CdMg₄O₅ (space group I4/m, tetragonal), keeping the Mg₄ZnO₅ lattice; r2SCAN meta-GGA; theoretical direct band gap 4.707 eV
titanium orthosilicate (space group P2₁/c, monoclinic); r2SCAN meta-GGA; density 4.276 g/cm^3; average nearest-neighbor distance ⟨dNN⟩ 1.798 Å; unit-cell edge length a 5.213 Å; cell length b 4.390 Å; c lattice constant 5.164 Å; lattice angle β of the conventional cell 113.1 deg